Computed values

crystal & case & method & remark & Gibbs energy of the reactant complex relative to the separated reactants (25 °C) [kJ/mol] & Gibbs energy of the product complex relative to the separated reactants (25 °C) [kJ/mol] \\
\hline
GeH$_3$-H Ge-H oxidation by H$_2$O$_2$ with NH$_3$, aqueous & concerted oxidation pathway, 3 extra explicit waters, 1 mol L⁻¹ pre-associated etchant & ωB97M-V/C-PCM//B3LYP-D4 & this method missed its lab check & 34.3 & -328.6 \\